monoclinic SnPbSSe [Pm, no. 6], periodic 2/2 multilayer / rVV10 / density ρ: 6.408 g/cm³ / mean nearest-neighbor separation: 2.907 Å / a-axis length: 4.331 Å / b lattice parameter: 4.284 Å / c: 12.21 Å / lattice angle β of the conventional cell: 91.13 °
aluminum nitride / DFT (PBEsol) / density ρ: 3.249 g/cm³ / mean nearest-neighbor separation: 1.892 Å / a-axis length: 3.114 Å / c: 4.988 Å / mean nearest-neighbour (NN) distance of aluminum for a coordination number of 4: 1.895 Å [lab value: density = 3.25 g/cm³ (ceramic), a = 3.112, c = 4.982 Å (300 K)]
cubic perovskite barium germanate / DFT (PBEsol) / density ρ: 7.083 g/cm³ / mean nearest-neighbor separation: 2.125 Å / a-axis length: 3.925 Å / mean nearest-neighbour (NN) distance of germanium for a coordination number of 6: 1.963 Å [lab value: BaGeO3 (hexagonal): density = 4.73 g/cm³]
LiScSe2 [P-6m2] / DFT (PBEsol) / density ρ: 3.692 g/cm³ / mean nearest-neighbor separation: 2.622 Å / a-axis length: 4.559 Å / c: 5.244 Å / mean nearest-neighbour (NN) distance of selenium for a coordination number of 5: 2.628 Å
tetragonal NaAgCl₂ [P4/nmm, no. 129], periodic 2/2 multilayer / r2SCAN meta-GGA / density ρ: 3.896 g/cm³ / mean nearest-neighbor separation: 2.774 Å / a-axis length: 3.929 Å / c: 11.14 Å / mean nearest-neighbour (NN) distance of silver for a coordination number of 6: 2.777 Å / mean nearest-neighbour (NN) distance of sodium for a coordination number of 6: 2.785 Å
cubic NiV₂ [Fm-3m, no. 225] / DFT (PBEsol) / density ρ: 6.372 g/cm³ / mean nearest-neighbor separation: 2.386 Å / a-axis length: 5.511 Å / mean nearest-neighbour (NN) distance of vanadium for a coordination number of 4: 2.386 Å
TaTiNb2C2 [P3m1], 2 + 2 superlattice / DFT (PBE) / density ρ: 8.782 g/cm³ / mean nearest-neighbor separation: 2.176 Å / a-axis length: 3.109 Å / c: 19.81 Å / mean nearest-neighbour (NN) distance of tantalum for a coordination number of 3: 2.189 Å / mean nearest-neighbour (NN) distance of titanium for a coordination number of 3: 2.150 Å
tetragonal ordered Cd₀.₅Hg₀.₅O [P4/nmm, no. 129], periodic 2/2 multilayer / DFT (PBEsol) / density ρ: 10.58 g/cm³ / mean nearest-neighbor separation: 2.348 Å / a-axis length: 3.343 Å / c: 9.692 Å / mean nearest-neighbour (NN) distance of cadmium for a coordination number of 6: 2.362 Å / mean nearest-neighbour (NN) distance of mercury for a coordination number of 6: 2.406 Å
rhombohedral tungsten sulfoselenide [R3m, no. 160], periodic 4/4 multilayer / PBE+D3(BJ) / density ρ: 8.770 g/cm³ / mean nearest-neighbor separation: 2.460 Å / a-axis length: 3.218 Å / c: 74.71 Å / mean nearest-neighbour (NN) distance of sulfur for a coordination number of 3: 2.415 Å / mean nearest-neighbour (NN) distance of selenium for a coordination number of 3: 2.525 Å
trigonal NaLiAl₂S₄ [P3m1, no. 156], periodic 1/1 multilayer / DFT (PBE) / density ρ: 2.002 g/cm³ / mean nearest-neighbor separation: 2.278 Å / a-axis length: 3.839 Å / c: 13.79 Å / mean nearest-neighbour (NN) distance of lithium for a coordination number of 3: 2.341 Å / mean nearest-neighbour (NN) distance of sodium for a coordination number of 3: 2.563 Å
trigonal Be₂YNbGe₂ [P-3m1, no. 164] / DFT (PBE) / density ρ: 6.102 g/cm³ / mean nearest-neighbor separation: 2.410 Å / a-axis length: 3.795 Å / c: 7.529 Å / mean nearest-neighbour (NN) distance of germanium for a coordination number of 3: 2.201 Å
YLuO3 [P-3m1], 2 + 2 superlattice / DFT (PBE) / density ρ: 7.840 g/cm³ / mean nearest-neighbor separation: 2.249 Å / a-axis length: 3.618 Å / c: 11.65 Å / mean nearest-neighbour (NN) distance of yttrium for a coordination number of 7: 2.371 Å / mean nearest-neighbour (NN) distance of lutetium for a coordination number of 7: 2.336 Å